LaMnSiN in P4/nmm, spins alternating (001) planes
functional: GGA-PBEsol
density of states within about 0.4 eV of the Fermi energy: 0.450 states/eV per atom
largest on-site spin moment: 1.532 μB
total energy relative to the ferromagnetically initialized calculation: -5.75 meV per Mn atom